Calculated properties

- β-Si3N4(0001) surface with 6.0 NH2 and 6.0 NH groups per nm², etch step (*N)2(*NH)Si(NH2) + HF(g) → (*N)2SiF(NH2)···*NH2 (HF adding across the Si-N back bond (to *NH)), 1.50 nm² slab cell: r²SCAN+rVV10 (remark: not checked against measurements) binding energy of the reactant on the surface before reaction (negative if bound) -0.80 eV, ΔE from the separated reactants to the product 0.20 eV